crystal & space group & system & theory & remark & result \\
\hline
Pt₂Si & I4/mmm, #139 & (110) face, outer planes as cut: Pt2/Si/Pt2/Si at depths of 0.0/1.4/2.8/4.2 Å, axes: 4.0 × 4.0 × 6.0 Å & RPBE//rev-vdW-DF2 & not checked against measurements & surface energy (at mid-range chemical potentials) 1.7 J/m2 \\
Al₃V & I4/mmm, #139 & (211) face, outer planes as cut: V/Al/Al/Al at depths of 0.0/0.4/0.8/1.2 Å, axes: 3.8 × 3.8 × 8.3 Å & rev-vdW-DF2 & not checked against measurements & surface energy (at mid-range chemical potentials) 2.4 J/m2; surface energy (Al-poor limit) 2.3 J/m2; surface energy (Al-rich limit) 2.5 J/m2 \\
substrate-free HfO₂ film with a thickness of 6 cation layers, cut parallel to the (100) plane of the polar Pca21 crystal & - & polar axis [001], NH₃-covered surfaces (1 NH₃/25 Å² each) & HSE06 on r2SCAN+rVV10 geometries & not checked against measurements & surface energy (mean of both faces, relative to the crystal and free NH3 at 0 K) 0.9 J/m2; energy relative to the bulk monoclinic (P21/c) phase and free NH3 at 0 K 303.0 meV per cation; energy of the crystal that it was cut from relative to the bulk monoclinic (P21/c) phase 72.4 meV per cation; energy change from the bare film (per NH3 taken up, negative if favorable) -1.021 eV \\
antipolar o-Hf₀.₅Zr₀.₅O₂ (001) film (Pbca, freestanding, 6 cation layers thick) & - & indexed with a = 10.0 Å, b = 5.2 Å, c = 5.1 Å, alternating Hf/Zr planes, -3% in-plane biaxial strain, unpassivated & r2SCAN+rVV10 & not checked against measurements & surface energy (mean of both faces, relative to the equally strained crystal) 2.1 J/m2; energy relative to the bulk monoclinic (P21/c) phase without strain 664.9 meV per cation; energy of the equally strained crystal that it was cut from relative to the bulk monoclinic (P21/c) phase without strain 119.2 meV per cation; magnitude of the difference between its faces' vacuum levels 0.00 eV \\
a free-standing (-111) film of 3 cation layers cut from monoclinic (P21/c) ZrO2 & - & with 4 H2O taken up on each face per 44 Å² cell & PBEsol on r2SCAN+rVV10 geometries & the same calculation in r2SCAN+rVV10 missed its lab check & surface energy (mean of both faces, relative to the crystal and free H2O at 0 K) -0.5 J/m2; energy change from the bare film (per H2O taken up, negative if favorable) -1.088 eV \\
6-cation-layer brookite TiO₂(100) slab in vacuum & - & indexed using lattice constants 9.2 × 5.4 × 5.1 Å, uncoated, variable-cell relaxation in plane, as-cut area basis & LDA on r2SCAN+rVV10 geometries & not checked against measurements & surface energy (mean of both faces) 1.2 J/m2; magnitude of the difference between its faces' vacuum levels 0.00 eV \\
free-standing wurtzite (P6_3mc) ZnO(0001) slab with 6 cation layers & - & 2×2 cell (36 Å²), adsorbed ion pairs at 2 per cell, F⁻ on the positive face, H⁺ on the negative face & one-shot HSE06 on r2SCAN+rVV10 orbitals and geometries & not checked against measurements & surface energy (mean of both faces, relative to the crystal and free HF at 0 K) 0.3 J/m2; energy relative to the bulk wurtzite (P63mc) phase and free HF at 0 K 50.4 meV per cation \\
free-standing (0001) film of 8 cation layers cut from layered hexagonal (P63/mmc) AlN & - & clean slab, indexed to a 3.3 × 3.3 × 4.1 Å bulk cell & HSE06 on r2SCAN+rVV10 geometries & not checked against measurements & surface energy (mean of both faces) 0.9 J/m2; energy relative to the bulk wurtzite (P63mc) phase 356.9 meV per cation; energy of the crystal that it was cut from relative to the bulk wurtzite (P63mc) phase 227.8 meV per cation; magnitude of the difference between its faces' vacuum levels 0.00 eV \\
free-standing wurtzite (P6_3mc) GaN(10-10) slab with 8 cation layers & - & bare surfaces & r2SCAN on r2SCAN+rVV10 geometries & not checked against measurements & surface energy (mean of both faces) 1.9 J/m2; energy relative to the bulk wurtzite (P63mc) phase 241.8 meV per cation; magnitude of the difference between its faces' vacuum levels 0.00 eV \\
RhSi & Pnma, #62 & (011) face, outer planes as cut: Rh2/Rh2/Si2/Si2 at depths of 0.0/0.3/1.0/2.1 Å, axes: 5.6 × 3.1 × 6.4 Å & r2SCAN+rVV10//rev-vdW-DF2 & not checked against measurements & surface energy (at mid-range chemical potentials) 3.1 J/m2 \\
IrSi & Pnma, #62 & (011) face, outer planes as cut: Si2/Si2/Ir2/Ir2 at depths of 0.0/1.1/1.9/2.1 Å, axes: 5.6 × 3.3 × 6.3 Å & RPBE//rev-vdW-DF2 & not checked against measurements & surface energy (at mid-range chemical potentials) 2.0 J/m2 \\
AlRu & Pm-3m, #221 & (6 -1 1) surface, unreconstructed, vicinal to Al-ended (100), third lowest-energy edge termination in PBEsol at midway chemical potentials, whose least coordinated atom is Al with 7 neighbours, with 1 fewer Al atom per period than the crystal and its terraces would have & RPBE on rescaled PBEsol geometries & not checked against measurements & surface energy (chemical potentials midway between the pure elements' limits) 1.7 J/m2 \\
NiSi₂ & - & (110) face, fluorite structure, unreconstructed, terrace ending in a whole Si-Ni-Si layer, vicinal to (111), third lowest-energy edge termination in PBEsol at midway chemical potentials, whose least coordinated atom is Si with 3 neighbours, with 1 more Si atom per period than the crystal and its terraces would have & LDA on rescaled PBEsol geometries & not checked against measurements & surface energy (chemical potentials midway between the pure elements' limits) 2.2 J/m2 \\
NiSi & Pnma & (102) surface, outer planes as cut: Ni/Ni/Si/Ni at depths of 0.0/0.6/1.2/1.3 Å, axes: 5.2 × 3.4 × 5.6 Å & optB88-vdW//rev-vdW-DF2 & not checked against measurements & surface energy (at mid-range chemical potentials) 2.1 J/m2 \\
Rh & Fm-3m & (335) surface, unreconstructed, vicinal to (111) & DFT-PBEsol & not checked against measurements & surface energy 2.8 J/m2 \\
substrate-free film with 6 layers of cations cut parallel to (100) from a theta-phase Al₂O₃ crystal (C2/m) & - & indexed on a 11.8 × 2.9 × 5.6 Å cell, 2×1 cell, with 1 × (O replaced by 2 F) on each face per 33 Å² cell & PBEsol on r2SCAN+rVV10 geometries & not checked against measurements & surface energy (mean of both faces, relative to the crystal and free HF and H2O at 0 K) 0.5 J/m2; energy relative to the bulk α (corundum, R-3c) phase and free HF and H2O at 0 K 173.6 meV per cation; energy of the crystal that it was cut from relative to the bulk α (corundum, R-3c) phase 94.7 meV per cation; energy change from the bare film (per O replaced by 2 F, taking up HF and giving off H2O, negative if favorable) -0.538 eV; magnitude of the difference between its faces' vacuum levels 0.00 eV \\
Al3Ta & I4/mmm & (103) surface, outer planes as cut: Al/Al/Ta/Al at depths of 0.0/0.6/1.1/1.7 Å, axes: 3.8 × 3.8 × 8.6 Å & optB88-vdW//rev-vdW-DF2 & not checked against measurements & surface energy (at mid-range chemical potentials) 1.9 J/m2 \\
a free-standing (110) film of 7 cation layers cut from rock salt (Fm-3m) MgO & - & bare & r2SCAN on r2SCAN+rVV10 geometries & not checked against measurements & surface energy (mean of both faces) 2.5 J/m2; energy relative to the bulk rock salt (Fm-3m) phase 557.8 meV per cation; magnitude of the difference between its faces' vacuum levels 0.00 eV \\